Compound & Case & Theory & Result \\
\hline
SiO2(101) surface (α-cristobalite) bearing 4.9 OH/nm² as single silanols & reaction O-BCl2* + NH3 → O-BCl(NH2)* + HCl (co-reactant's ligand exchange; following O-H* + BCl3 → O-BCl2* + HCl; the grafted B is bonded to one O of the surface), 1.63 nm² cell & r²SCAN+rVV10 & H-Cl distance at the transition state (a bond that the reaction forms) 1.97 Å; B-N distance at the transition state (a bond that the reaction forms) 1.54 Å; N-H distance at the transition state (a bond that the reaction breaks) 1.07 Å; B-Cl distance at the transition state (a bond that the reaction breaks) 2.88 Å; lower bound on the transition state's imaginary frequency 100 cm-1 \\
otherwise H-covered Si(001) with a (2×1) reconstruction & reaction Cl* + H* → HCl(g) (recombinative desorption; both atoms leave one Ge atom) with both atoms from the first of two neighbouring top atoms that aren't dimerised (GeH-Cl and GeH-H), 2.36 nm² cell & r²SCAN+rVV10 & H-Cl distance at the transition state (a bond that the reaction forms) 1.56 Å; Ge-H distance at the transition state (a bond that the reaction breaks) 1.71 Å; Ge-Cl distance at the transition state (a bond that the reaction breaks) 2.70 Å; lower bound on the transition state's imaginary frequency 630 cm-1 \\